{"compound": "CrFe₄Pt₁₈V", "space_group": "No. 139", "system": "-2.4% biaxial strain parallel to (001), zero out-of-plane strain", "method": "PBEsol", "remark": "not the ground state", "density of states within about 0.4 eV of the Fermi energy [states/eV per atom]": 1.079, "spin polarisation of the electronic states near the Fermi level [%]": -13.87, "highest spin moment of any atom [Bohr magnetons]": 3.244, "total energy per atom referenced to zero strain [meV per atom]": 32.62, "average of the two in-plane principal stresses (tension taken as positive) [GPa]": -16.05}
{"compound": "Ce₂Cu₂O₂STe", "space_group": "No. 74", "method": "r2SCAN+SOC", "density of states within about 0.4 eV of the Fermi energy [states/eV per atom]": 0.764, "highest spin moment of any atom [Bohr magnetons]": 0.932, "maximum on-site orbital magnetic moment (absolute value) [Bohr magnetons]": 0.129}
{"compound": "Lu₆Se₅", "space_group": "No. 12", "method": "PBEsol", "density of states within about 0.4 eV of the Fermi energy [states/eV per atom]": 0.522}
{"compound": "S₈SnVW₂", "space_group": "No. 44", "system": "(010)-plane biaxial strain: -2.25%", "method": "BEEF-vdW", "density of states within about 0.4 eV of the Fermi energy [states/eV per atom]": 0.245, "spin polarisation of the electronic states near the Fermi level [%]": 31.62, "highest spin moment of any atom [Bohr magnetons]": 1.169}
{"compound": "AlHfN₆Zr₄", "space_group": "No. 12", "system": "(001)-plane biaxial strain: -0.5%", "method": "MVS", "density of states within about 0.4 eV of the Fermi energy [states/eV per atom]": 0.249}
{"compound": "CuFe₂Ru₉", "space_group": "No. 123", "system": "(001)-plane biaxial strain: -1.5%", "method": "LDA", "density of states within about 0.4 eV of the Fermi energy [states/eV per atom]": 1.141, "highest spin moment of any atom [Bohr magnetons]": 0.000}
{"compound": "AlSTe", "space_group": "No. 14", "method": "r2SCAN", "remark": "doubtful", "density of states within about 0.4 eV of the Fermi energy [states/eV per atom]": 0.197}
{"compound": "Ir₃Ru₁₃", "space_group": "No. 123", "system": "lattice parameters set to Fe₁₃Ir₃ values", "method": "PBEsol", "density of states within about 0.4 eV of the Fermi energy [states/eV per atom]": 1.461}
{"compound": "BiHfO₆Sr₂", "space_group": "No. 14", "method": "r2SCAN", "density of states within about 0.4 eV of the Fermi energy [states/eV per atom]": 0.212}
{"compound": "Fe₃RuTi₄", "space_group": "No. 139", "system": "ordered, space group I4/mmm, 42% unlike pairs", "method": "MS-PBEl", "density of states within about 0.4 eV of the Fermi energy [states/eV per atom]": 0.261}
{"compound": "Se₆TaTe₂W₃", "space_group": "No. 187", "method": "r2SCAN+D3(BJ)", "density of states within about 0.4 eV of the Fermi energy [states/eV per atom]": 0.256}
{"compound": "C₂OTi₃", "space_group": "No. 12", "method": "HSE12s", "density of states within about 0.4 eV of the Fermi energy [states/eV per atom]": 0.257}
{"compound": "MnRu₅Sn₆", "space_group": "No. 12", "method": "r2SCAN+rVV10", "density of states within about 0.4 eV of the Fermi energy [states/eV per atom]": 0.619, "spin polarisation of the electronic states near the Fermi level [%]": -20.44, "highest spin moment of any atom [Bohr magnetons]": 3.743}
{"compound": "Mn2Co3Si", "space_group": "P63/mmc", "method": "r2SCAN", "density of states within about 0.4 eV of the Fermi energy [states/eV per atom]": 0.677, "spin polarisation of the electronic states near the Fermi level [%]": -50.63, "shear modulus (VRH average) [GPa]": 83.39, "Hill Young's modulus EH [GPa]": 213.7, "elastic stiffness constant C11 [GPa]": 300.3, "elastic stiffness constant C12 [GPa]": 114.1}
{"compound": "LuNb₂ScSi₂", "space_group": "No. 51", "method": "r2SCAN+SOC", "density of states within about 0.4 eV of the Fermi energy [states/eV per atom]": 0.723}
{"compound": "Ti2TaNbCo12", "space_group": "P4/mmm", "system": "-0.8% uniaxial strain along [100]", "method": "r2SCAN", "density of states within about 0.4 eV of the Fermi energy [states/eV per atom]": 1.002, "total energy per atom referenced to zero strain [meV per atom]": 0.575, "longitudinal stress in uniaxial tension (+) or compression (−) [GPa]": -1.933}